DFT results

DFT-HSE06 predicts that Cs₂Zn₃S₄ (Ibam) has a calculated E_g (direct) of 4.09 eV and a calculated E_g (with SOC) of 4.06 eV.
DFT-r2SCAN gives MgCoZn₂ (I4/mmm) a Curie–Weiss temperature of 348 K.
DFT-r2SCAN predicts that Fr₂NaCrH₆ (P3̄m1) has an electron DOS effective mass of 1.8 m_e, a conduction-band effective DOS at 300 K of 5.8e+19 per cm³, a splitting between the lowest CB and the next like-spin CB of 0.24 eV, a hole DOS effective mass of 28 m_e, an effective density of states in the valence band at 300 K of 3.6e+21 per cm³ and a ΔE to next VB (same spin) of 0.00 eV.
DFT-r2SCAN gives CaPdSi2 (Cmcm) a shear modulus μ of 41.3 GPa, a Young's modulus E of 108 GPa, a Poisson's ratio of 0.31, a density of 4.54 g cm⁻³, a bulk modulus (K) of 93.3 GPa and an A^U of 0.42.
DFT-r2SCAN gives Mn₂FePt (I4̄m2) a density of electronic states at ε_F of 0.51 per eV per atom.
DFT-r2SCAN gives Pt4GaAl (Cmcm) a mean interband ε″ (800–2500 nm) of 42.
DFT-r2SCAN gives TaIrCuGa (F-43m) an avg. Bader charge (Ta) of 1.42 e, an avg. Bader charge (Ir) of -1.68 e, an avg. Bader charge (Cu) of -0.10 e and an avg. Bader charge (Ga) of 0.36 e.
DFT-r2SCAN predicts that MnRhPtGa (Pmmm) has a ρλ product along the least favorable axis of 29.6 ×10⁻¹⁶ Ω m².
DFT-r2SCAN predicts that HfNb2Mo3 (P4/mmm) has a mean atoms-in-molecules (AIM) basin volume for Hf of 14.7 Å^3, a mean atoms-in-molecules (AIM) basin volume for Nb of 15.2 Å^3 and a mean atoms-in-molecules (AIM) basin volume for Mo of 19.3 Å^3.
DFT-r2SCAN gives Sc₃RuZn₂ (P4/mmm) a bulk modulus of 98 GPa.
DFT-r2SCAN predicts that Hf₃C₂O (C2/m) has a formation energy per atom of -1.7 eV atom⁻¹.
DFT-r2SCAN predicts that Hf₂Ni₂Al (P4/mbm) has a calculated E_g (with SOC) of 0.00 eV.